First-principles data

According to r²SCAN ΔSCF on HSE06 geometries, a Hf atom (bonded to 6 O at 1.96 to 2.41 Å; 2.1 Å from the defect's centre; 5.2 Å into the amorphous HfO2 from the other interface) at an O vacancy (charge 0; 5.5 Å into the amorphous HfO2 from the interface) in a stack of amorphous In₃GaZn₂O₈ with an amorphous HfO₂ overlayer (remark: atoms' shifts narrowly missed their lab check; one small model of the interface; the frozen core made Hf's shifts 21% too large in test molecules) has a core-level Hf 4f binding-energy shift (relative to the same atom without the defect) of -0.56 eV.

At the ωB97M-V//ωB97X-D3(BJ) level, the reactant complex of the gas-phase protolysis Ta(N(CH₃)₂)5 + HCOOH → Ta(N(CH₃)₂)4(HCOO) + HN(CH₃)₂ (multiplicity: singlet) (remark: not checked against measurements) shows an enthalpy at 298 K relative to the separated reactants of -37.6 kJ/mol.

At the RPBE level, a regular Si-O bond near the interface of HfO2/nitrided SiO2 on Si(001) (1.4 Å into the amorphous SiO2 from interface 2, the first interface of SiO2 with HfO2, total charge 0, reaction: Si-O + H2 → Si-H + H-O) (remark: one path at one site in one model; an end point may not be fully relaxed; the path dips below its start; the reactants have a lower arrangement; not checked against measurements) shows a forward barrier of 2.00 eV and a reaction energy (final less initial state) of 1.42 eV.

According to HSE06 ΔSCF on r²SCAN geometries, an In atom (neighbours O at 2.07, 2.11, 2.11, 2.21 and 2.47 Å; nearest metal In at 3.05 Å; 2.14 Å from the defect) at an O vacancy (charge +2; the missing O was bonded to 3 In; nearest metals In at 2.1 Å, In at 2.1 Å, In at 2.7 Å, Zn at 3.0 Å and In at 3.8 Å) in amorphous In-Zn oxide (In:Zn = 5:1) (remark: not checked against measurements; a learned potential made the glass; without the cell's charged background, about 0.2 eV higher per unit of positive charge) has a core-level In 3d binding-energy shift (relative to its element's mean in the defect-free film) of 0.65 eV.

At the ωB97X-D3(BJ) level, an intermediate of the gas-phase ligand exchange Ta(N(CH3)2)5 + BH3 → TaH(N(CH3)2)4 + BH2N(CH3)2 (2S+1 = 1, both reactant-side and product-side bonds present) shows a Ta-N distance (bond that the reaction breaks) of 2.31 Å, a Ta-N Mayer bond order (bond that the reaction breaks) of 0.39, a B-H distance (bond that the reaction breaks) of 1.28 Å, a B-H Mayer bond order (bond that the reaction breaks) of 0.57, a Ta-H distance (bond that the reaction forms) of 1.99 Å and a Ta-H Mayer bond order (bond that the reaction forms) of 0.35.

At the PBEsol on r²SCAN geometries level, In substituting for W in amorphous W₅₀Si₂₀N₃₀ (unweighted average over sites) (remark: not checked against measurements; a learned potential made the glass; the glass settled further at some sites) shows a substitution energy (against bulk In and bulk W) of 2.07 eV.

At the r²SCAN ΔSCF level, a Ga atom (neighbours O at 1.87, 1.96, 1.97 and 2.00 Å; H at 1.70 Å; nearest metal Ga at 3.04 Å; 1.7 Å from the defect) at an O vacancy holding one H (charge -1; as H on metal; the missing O was bonded to 3 In and 1 Ga; nearest metals Ga at 1.8 Å, In at 2.2 Å, In at 2.4 Å, In at 2.7 Å and Ga at 2.8 Å) in a-In-Ga-O (cation ratio In:Ga = 1:2) (remark: not checked against measurements; a learned potential made the glass; metals trap two of the electrons, and in HSE06 such forms are almost never as stable as charge +1; includes a lasting rearrangement of the glass; without the cell's charged background, about 0.2 eV higher per unit of positive charge) shows a core-level Ga 2p binding-energy shift (relative to its element's mean in the defect-free film) of 0.33 eV.

At the ωB97X-D3(BJ) level, the RhCl(CO)₂·CH₃C(O)OH adduct preceding gas-phase protolysis to Rh(CH₃C(O)O)(CO)₂ and HCl (multiplicity: singlet) shows a H-Cl distance (bond that the reaction forms) of 1.94 Å and a H-Cl Mayer bond order (bond that the reaction forms) of 0.21.

At the HSE06 level, a Si dangling bond (backed by two Si and one O) with P in place of the Si near the interface of SiO2 on Si0.75Ge0.25(001) strained to Si (0.8 Å into the Si0.75Ge0.25 from interface 2) (remark: one site in one model; shallow levels aren't counted) shows a stable charge across the gap of Si0.75Ge0.25 of 0.00 e.

According to optB88-vdW on rev-vdW-DF2 geometries, an ordered monolayer of the thiol C6H6S (R-SH → RS* + ½ H2, R = phenyl) on bare Rh(111) (3.22 molecules per nm², 1 per cell) (remark: not checked against measurements; noisy by about 0.05 eV) has a work function of the uncoated surface of 5.47 eV.

At the r²SCAN+rVV10 level, ZrN(100) slab, initially bare, with Br surface coverage of 9.5 atoms per square nanometre (in-plane supercell area: 0.84 nm2) shows a mean Bader charge (added Br bonded to 2 Zr) of -0.54 e and a mean Br-Zr bond length (added Br bonded to 2 Zr) of 2.698 Å.

According to HSE06 on r²SCAN geometries, an O atom (bonded to 2 In and 2 Zn; 2.66 Å from the defect) at an O vacancy holding two H (charge 0; as two H on metals; the missing O was bonded to 3 In and 1 Zn; nearest metals Zn at 2.3 Å, In at 2.3 Å, In at 2.4 Å, In at 2.5 Å and In at 3.0 Å) in amorphous mixed oxide of indium, gallium and zinc in the atomic proportions 1:3:6 (remark: such values missed their lab check; a learned potential made the glass) has a quadrupole coupling C_Q of ¹⁷O of 3.33 MHz.

According to LAK on r²SCAN geometries, an O atom (bonded to 2 Ga and 1 Zn; 3.85 Å from the defect) at interstitial H (charge +1; as a hydroxyl; nearest metals Ga at 2.3 Å, Zn at 2.4 Å, Ga at 2.5 Å, Ga at 2.5 Å and Zn at 2.6 Å) in amorphous Ga-Zn oxide (Ga:Zn = 2:1) (remark: such values missed their lab check; a learned potential made the glass) has a quadrupole coupling C_Q of ¹⁷O of 5.45 MHz.

According to r²SCAN+rVV10, a Br atom (bonded to Si) of intact adsorbed SiBr4 on Ir(111), with a quarter layer of O in fcc hollows (2×2) (coverage 0.98 per nm²) (remark: at best metastable, as a reacted form is lower) has a bond length Br-Si of 2.24 Å and a height above the adsorbate-free surface's top heavy atom of 3.4 Å.

At the HISS level, the H–Zn complex (Hᵢ–Zn_{In}) in c-In₂O₃ (at the In site with 6 O neighbors (average distance 2.19 Å), spin moment 1 μB in the +1 charge state and 0 μB in the 0 charge state, with the 0 charge state in a metastable structure) (remark: the carrier changes its orbital on the way; the host also self-traps holes; from an extrapolated curve; such barriers missed their lab check, and real ones can be far lower) shows a classical capture barrier from the configuration-coordinate curves (hole capture at charge 0) of 0.01 eV.

According to r2SCAN, S hopping between interstitial positions in theta-Al₂O₃ (path: the lowest for long-range travel along one line, charge -2) (remark: a rival form or path lies close; not checked against measurements) has a migration barrier at a hydrostatic volume change of -1.5% of 1.789 eV, a migration barrier at a hydrostatic volume change of +1.5% of 1.719 eV, a migration barrier at +2% biaxial strain in the (001) plane of 1.360 eV, a migration barrier at -1% strain under uniaxial stress along [100] of 1.932 eV and a migration barrier at +1% strain under uniaxial stress along [100] of 1.570 eV.

At the r2SCAN level, the vacancy–P complex (V_{Zn}–P_{Te}) in ZnTe (lowest-energy configuration for each charge state) (remark: the pair may not be bound; not checked against measurements) shows a lowest principal value of the elastic dipole (positive if it expands the crystal) (charge -3, Fermi level at the valence band top) of -10.0 eV, a middle principal value of the elastic dipole (positive if it expands the crystal) (charge -3, Fermi level at the valence band top) of -10.0 eV and a highest principal value of the elastic dipole (positive if it expands the crystal) (charge -3, Fermi level at the valence band top) of -8.8 eV.

At the HISS level, In on Si's site near the interface of Si3N4 on Si(001) (3.9 Å into the Si from interface 1) (remark: one site in one model; the same calculation in HSE06 missed its lab check) shows a transition level above valence band of Si (+1/-1) of 0.46 eV.

According to r²SCAN-D4/SMD//B3LYP-D4, the rupture of the Si–N linkage upon H₂PO₄⁻ attack on Si(NH₂)F₂–NHSiH₃ (a molecular model of silicon nitride) in aqueous media (plus 3 explicit H2O, etchant conc. 1 M, proceeding associatively) (remark: this method missed its lab check; probably overstates the barrier, as another protonated group would leave first; ωB97M-V's Si-N barriers are far below those from measured etch rates) has a Gibbs energy barrier at 25 °C (largest rise from the reactants or any minimum reached first) of 35.3 kJ/mol and a log10 of the Eyring rate per bond in s⁻¹ (25 °C, 1 mol/L of etchant) of 6.6.

According to HSE06-D3(BJ)//r²SCAN+rVV10, the ligand transfer F* + AlCl3 → Cl* + AlFCl2, which hands Cl to a top Hf atom (originally bonded to 6 F) on (100) facet of HfF₄ (in-plane supercell area: 1.52 nm2) (remark: not checked against measurements) has an adsorption energy before reaction (negative if bound) of -1.71 eV, a reaction energy (from the separated reactants to the separated products) of -0.01 eV, a reaction energy (from the separated reactants to the adsorbed products, before desorption) of -1.90 eV and a desorption energy of the gaseous product of 1.90 eV.

According to HSE06 on r²SCAN+rVV10 geometries, rocksalt-structured AlN with 12.5% of its cation sites taken by Mg and 12.5% by Hf (0 GPa, Al₃₆Mg₆Hf₆N₄₈ quasirandom supercell, single configuration) (remark: the same calculation in r2SCAN+rVV10 missed its lab check) has an energy relative to the wurtzite phase of 138.0 meV per formula unit.

At the HSE06 level, an O vacancy with added F near the interface of SiO2 on Si(001) (model 3) (0.4 Å into the amorphous SiO2 from interface 1) (remark: one site in one model; the passivant doesn't stay bonded at the defect; its rebonding leaves an atom further out short of a bond; its depth differs with its charge) shows a net spin moment (charge state -1) of 0.00 μB, a length of the F atom's shortest bond, to Si (charge state -1) of 1.578 Å and an intrinsic atomic orbital (IAO) charge of the F atom (charge state -1) of -0.55 e.

According to PBE0-D3(BJ)//ωB97X-D3(BJ), the gas-phase conversion of SnH₂(CH₃)₂ to SnH₃(CH₃) via protonolysis by H₂ with release of CH₄ has a reaction enthalpy at 298 K of -36.0 kJ/mol.

According to r2SCAN, C substituting for Si at the coincidence interface of tetragonal MoSi2(110) with N-terminated TiN(111) (substituting for Si 1.2 Å from the interface plane, one solute atom per 0.71 nm², matched at 4:9 surface cells, rotated by 0.1°, TiN strained by 0.9% and 0.6%) (remark: not checked against measurements; an idealized interface, with no sites tried inside the TiN) has a segregation energy from a substitutional site in bulk MoSi2 (negative if bound) of -1.46 eV.